Calculated properties

grain boundary diffusion of In along the Σ5 (210)[001] symmetric tilt grain boundary in fcc Rh was studied in RPBE (remark: the same calculation in r2SCAN missed its lab check), where its segregation energy from the energetically most favorable site in bulk rhodium (negative if exothermic) equals -0.75 eV.